formula & system & theory & remark & height of Ge above the clean surface's top atoms [Å] & displacement of Ge from the lattice site [Å] & distance from Ge to the nearest Si [Å] & distance from Ge to the nearest Sc [Å] & Bader charge of Ge [e] & largest displacement of a host atom [Å] \\
\hline
Ge in place of one Si atom 0.4 Å below the Sc-terminated ScSi(010) surface & axes c < a < b & rev-vdW-DF2 & run without spin, though it may be magnetic & -0.25 & 0.15 & 2.59 & 2.74 & -1.26 & 0.03 \\